CHf₄N₂ (space group I4/mmm) by r2SCAN => N(E) within ~0.4 eV of E_F 0.407 states/eV per atom